Calculated properties

At the DFT-r2SCAN level, a Sb atom occupying a Ge lattice site (Sb(Ge)) (site 2 of 7) in ordered Ge0.875Si0.125 (P3m1) (1 in 28) shows a theoretical maximum gap around the Fermi energy of 0.244 eV and a theoretical HOMO-LUMO gap of 0.000 eV.
According to PET-OMat-S (machine-learned potential), PdNiSi2 (Pmn21) has an average volume per atom of 13.6 Å3/atom.